Simulation summary

Y2TiLaO6 [#156] (in the unit cell of LaLuY2O6) was studied in DFT-PBE, where its average distance from each atom to its closest neighbor equals 2.268 Å and its average nearest-neighbor distance at the 4-coordinate Ti site equals 2.147 Å. Sn2PbCaO6 [#123] was studied in DFT-PBE (remark: doubtful), where its hole effective mass (harmonic mean over directions) equals 1.869 m0.